* bare Al(111), ordered monolayer of the carboxylic acid C7H6O2 (R-COOH → RCOO* + ½ H2, R = phenyl): rev-vdW-DF2 (remark: not checked against measurements; a thicker slab binds a little more weakly; a small difference, which magnifies errors) reaction energy per added molecule (on going from 3.63 to 4.15 per nm², negative if favourable) -2.6 eV, reaction energy per added molecule (on going from 4.15 to 4.84 per nm², negative if favourable) -2.2 eV
* bare Cu(110), ordered monolayer of the thiol C6H6S (R-SH → RS* + ½ H2, R = phenyl): optB88-vdW on rev-vdW-DF2 geometries (remark: not checked against measurements; without the metal adatoms that real thiolates bind; a thicker slab binds a little more weakly; a small difference, which magnifies errors) reaction energy per added molecule (on going from 3.72 to 4.46 per nm², negative if favourable) -1.3 eV
* pristine Ni(111), ordered monolayer of the phosphonic acid C12H27O3P (R-PO(OH)2 → RPO3* + H2, R = dodecyl): optB88-vdW on rev-vdW-DF2 geometries (remark: not checked against measurements; a small difference, which magnifies errors) reaction energy per added molecule (on going from 3.21 to 3.85 per nm², negative if favourable) -0.1 eV, reaction energy per added molecule (on going from 3.85 to 4.81 per nm², negative if favourable) -3.6 eV
* hydroxylated monoclinic ZrO2(-111), with 4.5 bridging OH per nm², ordered monolayer of the silanetriol C4H12O3Si (O-H* + R-Si(OH)3 → O-Si(OH)2R* + H2O, R = butyl): optB88-vdW on rev-vdW-DF2 geometries (remark: not checked against measurements; the silanes aren't cross-linked; a small difference, which magnifies errors; at one density or more, includes a rearrangement of the surface; at one density or more, protons moved, so the layer isn't quite the equation's product) reaction energy per added molecule (on going from 2.25 to 4.51 per nm², negative if favourable) -1.1 eV
* bare monoclinic HfO2(001), ordered monolayer of the carboxylic acid C13H23F3O2 (R-COOH → RCOO* + H*, R = 12,12,12-trifluorododecyl, H* on a surface anion): optB88-vdW on rev-vdW-DF2 geometries (remark: not checked against measurements; the surface may rebuild to a lower form; a small difference, which magnifies errors; at one density or more, includes a rearrangement of the surface) reaction energy per added molecule (on going from 2.53 to 3.79 per nm², negative if favourable) -3.9 eV
* clean (100) facet of TiN, ordered monolayer of the sulfonic acid C4H10O3S (R-SO3H → RSO3* + ½ H2, R = butyl): r2SCAN+rVV10 on rev-vdW-DF2 geometries (remark: not checked against measurements; a small difference, which magnifies errors) reaction energy per added molecule (on going from 3.20 to 3.74 per nm², negative if favourable) -2.6 eV, reaction energy per added molecule (on going from 3.74 to 4.48 per nm², negative if favourable) -3.2 eV
* clean (100) facet of MgO, ordered monolayer of the thiol C12H26S (R-SH → RS* + H*, R = dodecyl, H* on a surface anion): rev-vdW-DF2 (remark: not checked against measurements; a small difference, which magnifies errors; at one density or more, protons moved, so the layer isn't quite the equation's product) reaction energy per added molecule (on going from 3.25 to 3.79 per nm², negative if favourable) -1.1 eV, reaction energy per added molecule (on going from 3.79 to 4.55 per nm², negative if favourable) -1.7 eV
* bare ZnO(10-10) in the wurtzite structure, ordered monolayer of the thiol C11H25NS (R-SH → RS* + H*, R = 11-aminoundecyl, H* on a surface anion): optB88-vdW on rev-vdW-DF2 geometries (remark: not checked against measurements; a small difference, which magnifies errors) reaction energy per added molecule (on going from 2.98 to 3.98 per nm², negative if favourable) -2.9 eV, reaction energy per added molecule (on going from 3.98 to 4.47 per nm², negative if favourable) -3.0 eV
* pristine Ag(111), ordered monolayer of the phosphonic acid C8H19O3P (R-PO(OH)2 → RPO3* + H2, R = octyl): rev-vdW-DF2 (remark: not checked against measurements; a small difference, which magnifies errors) reaction energy per added molecule (on going from 3.47 to 3.97 per nm², negative if favourable) 1.0 eV, reaction energy per added molecule (on going from 3.97 to 4.63 per nm², negative if favourable) 0.6 eV
* pristine Rh(111), ordered monolayer of the carboxylic acid C5H10O2 (R-COOH → RCOO* + ½ H2, R = butyl): rev-vdW-DF2 (remark: not checked against measurements; a small difference, which magnifies errors) reaction energy per added molecule (on going from 4.02 to 4.60 per nm², negative if favourable) -1.2 eV, reaction energy per added molecule (on going from 4.60 to 5.36 per nm², negative if favourable) -0.8 eV
* bare rutile SnO2(110), ordered monolayer of the phosphonic acid C11H25O4P (R-PO(OH)2 → RPO3H* + H*, R = 11-hydroxyundecyl, H* on a surface anion): optB88-vdW on rev-vdW-DF2 geometries (remark: not checked against measurements; sensitive to the slab's thickness; a small difference, which magnifies errors; at one density or more, a proton has passed between the heads, so the equation gives their average form; at one density or more, protons moved, so the layer isn't quite the equation's product) reaction energy per added molecule (on going from 2.33 to 3.11 per nm², negative if favourable) -3.7 eV
* pristine Ru(10-10), ordered monolayer of the carboxylic acid C5H10O2 (R-COOH → RCOO* + ½ H2, R = butyl): optB88-vdW on rev-vdW-DF2 geometries (remark: not checked against measurements; a small difference, which magnifies errors) reaction energy per added molecule (on going from 3.49 to 4.36 per nm², negative if favourable) -2.5 eV
* pristine Ta(110), ordered monolayer of the phosphonic acid C2H7O3P (R-PO(OH)2 → RPO3H* + ½ H2, R = ethyl): BEEF-vdW on rev-vdW-DF2 geometries (remark: not checked against measurements; a small difference, which magnifies errors) reaction energy per added molecule (on going from 3.72 to 4.35 per nm², negative if favourable) -3.7 eV, reaction energy per added molecule (on going from 4.35 to 5.21 per nm², negative if favourable) -0.7 eV
* pristine Pt(111), ordered monolayer of the phosphonic acid C7H9O3P (R-PO(OH)2 → RPO3H* + ½ H2, R = benzyl): BEEF-vdW on rev-vdW-DF2 geometries (remark: not checked against measurements; a small difference, which magnifies errors) reaction energy per added molecule (on going from 4.28 to 5.00 per nm², negative if favourable) 1.2 eV
* clean rutile TiO<sub>2</sub>(110) slab, ordered monolayer of the thiol C6HF5S (R-SH → RS* + H*, R = pentafluorophenyl, H* on a surface anion): r2SCAN+rVV10 on rev-vdW-DF2 geometries (remark: not checked against measurements; sensitive to the slab's thickness; a small difference, which magnifies errors) reaction energy per added molecule (on going from 2.09 to 2.61 per nm², negative if favourable) -0.3 eV
* bare NiAl(110), ordered monolayer of the phosphonic acid C6H2F5O3P (R-PO(OH)2 → RPO3H* + ½ H2, R = pentafluorophenyl): rev-vdW-DF2 (remark: not checked against measurements; a small difference, which magnifies errors) reaction energy per added molecule (on going from 2.89 to 3.46 per nm², negative if favourable) -2.4 eV, reaction energy per added molecule (on going from 3.46 to 4.33 per nm², negative if favourable) -2.2 eV